DFT results

We ran HSE06 on the (100) surface of Y2Sc2Ge2N [I4/mmm] (4.3 Å film) (remark: doubtful: it includes the strain energy of another functional's geometry) and found that its E_surf is 1.40 J/m^2.
We ran rSCAN on Sr6Te3S2Se [C2] and found that its computed VBM–CBM gap is 2.17 eV.
When the P_{C} defect (next to 6 Zr) in YZr3C2S2 [#156] (1-in-8 replacement) is calculated with r2SCAN, the ΔE_sub is -0.24 eV.
When Cl substituting for F in AgCrTeF2 [P2/m] (1 in 12) is calculated with HSE06, the electronic DOS in a window of about ±0.4 eV centered on the Fermi energy is 0.145 states/eV per atom, the spin polarisation of the electronic states near the Fermi level is 39.85 %, the net spin magnetic moment per cell is 20.36 μ_B and the maximum local spin moment is 2.994 μ_B.
When the V_{Ti}^0 defect (site 3 of 3) in RbTi5Se8 [#12] (28-atom supercell, referenced to the pure elements) is calculated with HSE06 (remark: doubtful: it includes the strain energy of another functional's geometry), the formation energy E_f is 2.37 eV.
We ran LDA on the Bi_{Pt} defect in a sheet of HfSnPtS6 (1-in-4 replacement) (remark: doubtful: the moment doesn't fit the electron count, so bands are partly filled on this k-mesh) and found that its computed width of the largest electronic gap close to E_F is 0.963 eV and its computed energy gap between occupied and unoccupied states is 0.000 eV.
We ran r2SCAN on the (100) surface of Mn2CoNi [I-4m2] (7.0 Å film) and found that its total magnetic moment per atom is 2.60 μ_B/atom.
When CsCl-type CoSi [#221] is calculated with HSE06, the electronic DOS in a window of about ±0.4 eV centered on the Fermi energy is 0.101 states/eV per atom, the spin polarisation of the electronic states near the Fermi level is 45.95 % and the maximum local spin moment is 1.076 μ_B.